SCAN gives YTiPt4Al2 (P-6m2) (on the lattice of YScPt4Al2) a calculated band-gap energy of 0.00 eV.
r²SCAN+D3(BJ) predicts that HfS2Se4TiZr (Cm, monoclinic) has a calculated band-gap energy of 0.36 eV.
HSE12 gives Ag2S2Se2SiZn (Fmm2, orthorhombic) (at the lattice parameters of Ag2ZnGeS2Se2) a calculated band-gap energy of 1.82 eV.
PBEsol+DMFT predicts that Si4TiZr (C2/m, monoclinic) has a calculated band-gap energy of 0.00 eV.
Experimentally, GaAs0.25Sb0.75 (alloy, F-43m) has a band gap of 0.68 eV (polycrystal, 300 K, optical). r²SCAN+D3(BJ)-ATM gives AsGa4Sb3 (Cm, monoclinic) a calculated band-gap energy of 0.00 eV.
HSE12s+SOC gives Al3Ti4 (P6/mmm, hexagonal) a calculated band-gap energy of 0.00 eV.
optB88-vdW gives Co2ZrGe2 (I4/mmm) (-1.6% biaxial strain in the (110) plane) a calculated band-gap energy of 0.00 eV.
HSE gives AuInTe2 (P1, triclinic) (+1.6% biaxial (001) strain at constant perpendicular cell length) a calculated band-gap energy of 1.58 eV.
M11 predicts that Cd2HgSe4Zn (Cm, monoclinic) has a calculated band-gap energy of 5.46 eV.
HSE predicts that CdPt5Sb (P4/mmm) has a calculated band-gap energy of 0.00 eV.
r²SCAN+SOC gives As2BaCaLi2 (P-3m1, trigonal) (at the lattice parameters of Li2BaCaP2) a calculated band-gap energy of 0.89 eV.
PBEsol+SOC gives Br6Pb2V (C2/m, monoclinic) (at the lattice parameters of VPb2I6) a calculated band-gap energy of 0.59 eV.
r²SCANh gives YSbO4 (I41/amd) a calculated band-gap energy of 4.08 eV.
HSE predicts that BaO5Sr4 (C2/m, monoclinic) has a calculated band-gap energy of 4.40 eV.
Experiment gives NbTe2 (phase not stated) a band gap of 0 eV (metallic, no gap). vdW-DF3-opt2 predicts that 1T-niobium ditelluride has a calculated band-gap energy of 0.00 eV.
GGA-PBEsol predicts that AsIrLiSc (F-43m, cubic) (at the lattice parameters of LiScIrSb) has a calculated band-gap energy of 0.00 eV.
In the lab, PtS (P42/mmc) shows an optical gap of 0.8 eV (300 K, direct). HSE gives cooperite (platinum monosulfide) a calculated band-gap energy of 1.64 eV.
PBEsol+DMFT predicts that MgTiGa2 (P4/mmm) (on the lattice of MgZrGa2) has a calculated band-gap energy of 0.00 eV.
Experimentally, HgSe (F-43m) has a band gap of 0.0 eV (zero-gap material). LDA predicts that mercuric selenide (HgSe) (C2, monoclinic) has a calculated band-gap energy of 0.80 eV.
rVV10 gives Ge2SSe2Te (Cm, monoclinic) a calculated band-gap energy of 0.21 eV.
HSE12 gives InMo3 (P4/mmm, tetragonal) a calculated band-gap energy of 0.00 eV.
r²SCAN+D3(BJ)-ATM gives AgBiBr3Cl3Fr2 (Fmm2, orthorhombic) a calculated band-gap energy of 1.87 eV.
r²SCAN gives Al3N4Sc (P3m1, trigonal) (-1% (0001) biaxial strain) a calculated band-gap energy of 3.33 eV.
DD-r²SCANH gives BiSbTe5 (Cm, monoclinic) (-3% axial strain along [010] at fixed cross-section) a calculated band-gap energy of 0.65 eV.